First-principles data

Calculations on the reaction Rh(CH2CHCH2)(CO)2(g) + 17/2 O3(g) → Rh(s) + 3 CO2(g) + 2 CO(g) + 17/2 O2(g) + 5/2 H2O(g) with ωB97M-V with measured sublimation enthalpies (remark: this method missed its lab check) yield a reaction enthalpy at 298 K of -34.83 eV.
Calculations on gaseous MoF2(OH)⁺ (triplet, cation of: difluoro(hydroxo)molybdenum) with B2GP-PLYP-D3(BJ)//ωB97X-D3(BJ) (remark: the singlet is spin-contaminated, so the true gap is probably about twice this) yield a ΔE(triplet → singlet) excluding zero-point energy of 0.31 eV.
Calculations on the reaction O-H* + HfCl4 → O-HfCl3* + HCl (first ligand exchange) on hydroxylated α-Al2O3(0001), with 5.1 terminal OH and 5.1 bridging OH per nm² (1.37 nm² cell) with RPBE//r²SCAN+rVV10 (remark: not checked against measurements) yield an energy of the separated products relative to the separated reactants of 1.34 eV, a ΔE (separated reactants → adsorbed products, before desorption) of 2.01 eV and a gaseous product desorption energy of -0.66 eV.
Calculations on (ethylcyclopentadienyl)(pyrrolyl)ruthenium adsorbed on a full inhibitor layer of acetic acid (bound by AcOH + OH* → C2H3O2* + H2O; 3.4 per nm²), less one molecule per cell, on OH-terminated amorphous SiO₂ (4.1 OH nm⁻²) (1.45 nm² supercell) with transition-state theory on r²SCAN+rVV10 (remark: not checked against measurements; one patch of a glass that a learned potential made; the slab has a lower form; with estimated vibrations) yield an Arrhenius activation energy of molecular desorption at 250 °C of 0.90 eV, a lg(A/s⁻¹) for desorption of the undissociated molecule, T = 250 °C of 18.0, a common logarithm of k_des in s⁻¹ for the molecularly adsorbed species leaving intact at 150 °C of 7.2, a common logarithm of k_des in s⁻¹ for the molecularly adsorbed species leaving intact at 250 °C of 9.3 and a common logarithm of k_des in s⁻¹ for the molecularly adsorbed species leaving intact at 350 °C of 10.6.
With LAK on r²SCAN geometries, we obtain for an O atom (of a hydroxyl; neighbours In at 2.20 Å (which has 6 O), In at 2.22 Å (6 O), In at 2.22 Å (6 O); H at 0.982 Å; 0.98 Å from the defect) at interstitial H (charge +1; as a hydroxyl; nearest metals Zn at 2.4 Å, Zn at 2.4 Å, In at 2.7 Å, In at 2.7 Å and In at 2.7 Å) in a-InGaZnO₄ (low density, 5.24 g/cc) (remark: such values missed their lab check; a learned potential made the glass) a NQCC C_Q for ¹⁷O of -6.04 MHz and an asymmetry parameter η of the electric field gradient tensor of 0.36.
Calculations on gaseous CrI (name: chromium monoiodide) with r²SCAN-D4//ωB97X-D3(BJ) (remark: not checked against measurements; a ground state's spin is unsure) yield an AEA of 1.45 eV.
Calculations on the reaction 3 Ir(EtCp)(cod)(g) + 5 SiH4(g) → Ir3Si5(s) + 3 cyclo[C(CHCH3)CHCHCHCH](g) + 3 CHCCCH(g) + 6 C2H2(g) + 41/2 H2(g) (cod: 1,5-cyclooctadiene) with ωB97M(2) with measured sublimation enthalpies and rev-vdW-DF2's formation energy of the solid (remark: the same calculation in ωB97M-V missed its lab check) yield a reaction enthalpy at 298 K of 27.23 eV.
With RPBE//rev-vdW-DF2, we obtain for PF₃* on O-precovered Mo(110), 6.8 O nm⁻² (surface cell area 1.75 nm²) (remark: the same calculation in rev-vdW-DF2 missed its lab check on clean surfaces; the clean surface's cell may differ in width) a change in E_ads with respect to the pristine surface (positive = less strongly bound) of 0.16 eV.
Calculations on RuI* dissociation to Ru* and I* on the Ru(0001) surface with harmonic transition-state theory on r²SCAN+rVV10//rev-vdW-DF2 (remark: the same calculation in rev-vdW-DF2 missed its lab check on barriers; an earlier saddle may be higher) yield a log10 of the backward rate constant in site⁻¹ s⁻¹ at 300 °C and unit coverages of 7.7.
Calculations on a germanium atom occupying a zinc lattice site (Ge_Zn) in ZnTe in F-43m, No. 216 with r²SCAN+rVV10 with HSE06 band edges yield a zero-phonon line for electron capture in charge state +1 of 1.46 eV, an E_rel (e⁻ capture at q = +1) of 0.26 eV, a ⟨ħω⟩ (e⁻ capture, initial q = +1) of 18 meV, a lower-bound estimate of the Huang–Rhys parameter S for electron trapping in charge state +1 of 14.7, a classical ΔE_b for nonradiative electron capture at charge +1 of 1.40 eV and an emission bandwidth at 300 K for electron capture by a center of charge +1 of 0.28 eV.
Calculations on Pd₂Ga in Pnma, No. 62 (DFT-r2SCAN optimised structure, b_0 < a_0 < c_0) with r²SCAN+SOC yield a ρ₀λ product along a (constant mean free path approximation) of 21.4 ×10⁻¹⁶ Ω m², a ρλ along the b axis at constant λ of 11.3 ×10⁻¹⁶ Ω m², a c-axis ρ₀λ figure of merit in the constant-mean-free-path approximation of 10.7 ×10⁻¹⁶ Ω m² and a resistivity scaling figure of merit ρλ (constant-λ approximation, from orientation-averaged σ) of 13.1 ×10⁻¹⁶ Ω m².
Calculations on substitutional As on the Si site at the 90° Shockley partial dislocation in Si in Fd-3m, No. 227 (Burgers vector 1/6⟨112⟩, line along ⟨110⟩, glide plane (111), core structure: glide set, with the double-period reconstruction, one defect per 15.4 Å of line) with HSE06 on r²SCAN geometries (remark: the same calculation in r2SCAN missed its lab check) yield a binding energy to the dislocation (positive = attractive) at a Fermi level 0.09 eV above the VBM of 0.15 eV and a binding energy to the dislocation (positive = attractive) at a Fermi level 0.97 eV above the VBM of 0.15 eV.
Calculations on a Ga atom (neighbours O at 1.79, 1.84, 1.89 and 1.92 Å; nearest metal Ga at 3.01 Å; 4.45 Å from the defect) at an O vacancy holding one H (charge 0; as H on metal; the missing O was bonded to 3 Ga; nearest metals Ga at 1.7 Å, Ga at 1.8 Å, Ga at 2.4 Å, Ga at 3.4 Å and Ga at 3.7 Å) in amorphous gallium zinc oxide with an atomic Ga:Zn ratio of 5:1 with HSE06 on r²SCAN geometries (remark: a learned potential made the glass; this form is never the stable one in HSE06) yield a s contribution to the local spin moment in the PAW sphere of 0.001 electrons, a p component of the local spin magnetization in the PAW sphere of 0.002 electrons and a d contribution to the atomic spin moment inside the PAW sphere of 0.001 electrons.
With LAK on r²SCAN geometries, we obtain for an O atom (bonded to 3 Ga; 2.53 Å from the defect) at an O vacancy holding one H (charge -1; as H on metal; the missing O was bonded to 3 Ga; nearest metals Ga at 1.1 Å, Ga at 1.6 Å, Ga at 2.5 Å, Ga at 3.1 Å and Ga at 3.4 Å) in am-Ga₂O₃ (remark: such values missed their lab check; a learned potential made the glass; metals trap two of the electrons, and in HSE06 such forms are almost never as stable as charge +1) a NQCC C_Q for ¹⁷O of 5.04 MHz.
With ωB97M-V//r²SCAN+rVV10, we obtain for the reaction O-H* + Ta(NMe2)5 → O-Ta(NMe2)4* + HNMe2 (first ligand exchange) on amorphous HfO₂ with a surface OH concentration of 6.7 per nm² (1.19 nm² surface cell) (remark: r2SCAN+rVV10 missed its lab check on barriers; a barrierless path may exist; one patch of a glass that a learned potential made) a relative energy of the transition state (zero = separated reactants) of -1.16 eV, an activation energy of the reverse reaction starting from the adsorbed products of 0.76 eV and an overall energy barrier including desorption (largest rise from any state to a later one) of 0.40 eV.
Calculations on an O atom (neighbours In at 2.09 Å (which has 6 O), In at 2.14 Å (5 O), In at 2.17 Å (6 O), In at 2.20 Å (5 O); 3.01 Å from the defect) at an O vacancy (charge 0; the missing O was bonded to 4 In; nearest metals In at 1.6 Å, In at 1.8 Å, In at 2.2 Å, In at 2.5 Å and In at 3.6 Å) in am-In₂O₃ (broadening = 1 eV, energy calibrated to expt. ZnO peak) with r²SCAN with a full core hole (remark: not checked against measurements; a learned potential made the glass) yield an O K-edge XAS peak cross-section (1st of 3 peaks) of 0.79 Mb, an O K-edge XAS peak cross-section (peak 2 of 3) of 0.94 Mb and a photoabsorption cross-section σ at the 3rd of 3 O K-edge peaks of 0.33 Mb.
Calculations on the Cs–Bi pair (neutral atoms, isolated) (lowest state found, referenced to the free atoms) with scalar-relativistic PBE0 (remark: not checked against measurements; lacks spin-orbit coupling, which matters here) yield a pair potential V(r) at r = 1.2 Å of 179.3 eV, a pair potential V(r) at r = 1.3 Å of 123.5 eV, a pair potential V(r) at r = 1.4 Å of 86.27 eV, a pair potential V(r) at r = 1.5 Å of 60.77 eV, a pair potential V(r) at r = 1.6 Å of 42.91 eV and a pair potential V(r) at r = 1.8 Å of 21.25 eV.
Calculations on the aqueous cleavage of the Si-O bond of SiF3-OSi(CH3)3 (a cluster model of a silylated oxide or low-k film) by H3PO4 (3 additional explicit water molecules, 1 M etchant, associative mechanism) with ωB97M-V/C-PCM//B3LYP-D4 (remark: this method missed its lab check) yield a free energy of the pre-reaction complex with respect to the isolated reactants at 25 °C of 42.9 kJ mol⁻¹, a first transition-state free energy referenced to the reactants at infinite separation (silicon–oxygen bond formation, 25 °C) of 42.7 kJ mol⁻¹, a G(first intermediate, adduct) − G(separated reactants) at 25 °C of 28.2 kJ mol⁻¹, a ΔG of TS2 vs. separated reactants (Si–O formation, 25 °C) of 38.2 kJ mol⁻¹, a G_rel of intermediate 2 (adduct, 25 °C, reference: reactants at infinite separation) of 28.9 kJ mol⁻¹ and a Gibbs energy of the third reaction intermediate (adduct) minus the summed Gibbs energies of the individual reactants at 25 °C of 28.6 kJ mol⁻¹.
With GGA-PBEsol, we obtain for Si-doped zinc-blende Al₀.₆₇Sc₀.₃₃N (6.25% of cation sites) with 2.08% compensating cation vacancies (fully relaxed, single Al₂₈Sc₁₆Si₃N₄₈ SQS) (remark: not checked against measurements) an energy relative to the wurtzite phase of 96.4 meV per formula unit.
With r²SCAN-D4//ωB97X-D3(BJ), we obtain for the protonolysis reaction HfI₄(g) + HCl(g) → HfClI₃(g) + HI(g) (remark: the same calculation in ωB97M-V missed its lab check on transition metals' reaction enthalpies) a ΔH_r(T = 298 K) of -18.0 kJ mol⁻¹.
With r2SCAN meta-GGA, we obtain for RuAl (CsCl prototype), Σ3 (112)[1-10] symmetric tilt grain boundary, Mn on Ru site (on the most open Ru site of the GB, 1 solute/0.87 nm²) (remark: not checked against measurements; the host has moments that may be an artifact) a segregation energy E_seg (zero: solute substituting in bulk RuAl, negative: bound) of 0.10 eV.
Calculations on gaseous CMe (name: methylcarbon) with PBE0-D3(BJ)//ωB97X-D3(BJ) (remark: this method's mean absolute error is over its lab check's limit) yield an AEA of 0.58 eV.
Calculations on the reaction Ni(dmap)* → Ni* + dmap* on Al/Ni-terminated NiAl(110) (dmap: 1-dimethylamino-2-propoxide) with harmonic transition-state theory on r²SCAN+rVV10//rev-vdW-DF2 (remark: the same calculation in rev-vdW-DF2 missed its lab check on barriers) yield a log10 of the forward rate coefficient in s⁻¹ at 200 °C of 3.7, a log10 of the forward rate coefficient in s⁻¹ at 300 °C of 5.4, a log10 of the forward rate coefficient in s⁻¹ at 400 °C of 6.6 and a log10 of the backward rate constant in site⁻¹ s⁻¹ at 300 °C and unit coverages of 11.0.
Calculations on interstitial Li in amorphous Ta₃₆Si₁₄N₅₀ (initial guess: largest voids, structure relaxed, mean across sites) with RPBE on r²SCAN geometries (remark: the same calculation in r2SCAN missed its lab check; a learned potential made the glass; the glass settled further at some sites; other atoms move most in some hops; single hops understate the barrier to diffusion) yield a minimum migration energy for one hop of 1.41 eV and a transition-state solution energy for the easiest hop, relative to bulk lithium of 0.46 eV.